LDA predicts that MgSrNa in P3m1, No. 156 (compare: mixture) has a LDA-calculated energy gap of 0.00 eV.
LDA predicts that NbAsO<sub>5</sub> in P-1, No. 2 (compare: structure) has a LDA-calculated energy gap of 2.31 eV.
LDA predicts that AlHf7N8 in P3m1 (compare: mixture) has a LDA-calculated energy gap of 0.00 eV.
LDA predicts that Ti<sub>7</sub>Ge<sub>2</sub>N<sub>10</sub> in P-3m1, No. 164 (compare: mixture) has a LDA-calculated energy gap of 0.00 eV.